TaSn2 [Fddd, orthorhombic], (011) facet, top layer Sn, then Ta by DFT-r2SCAN → perpendicular relaxation of the outermost tin atoms away from the slab's central plane 0.08 Å
SbPO4 [P21/m, monoclinic], (010) facet, top layer O, then SbPO2 by r2SCAN+rVV10 → perpendicular relaxation of the outermost oxygen atoms away from the slab's central plane -0.01 Å